calcium-ferrite-type CaGa2O4
functional: HSE06, on the structure from r2SCAN, of the electrons alone, at long wavelengths
HSE06 refractive index: 1.950
optical birefringence from the HSE06 hybrid functional: 0.037
measured: CaGa2O4 (phase not stated): refractive index = 1.778 (at 589 nm, greatest principal value)

CdAlSbTe [Pca21]
functional: HSE06, on the structure from r2SCANh, of the electrons alone, at long wavelengths
HSE06 refractive index: 2.891
optical birefringence from the HSE06 hybrid functional: 0.032

La2Ti2O7 [Cmc21]
functional: HSE06, on the structure from r2SCAN, of the electrons alone, at long wavelengths
HSE06 refractive index: 2.175
optical birefringence from the HSE06 hybrid functional: 0.073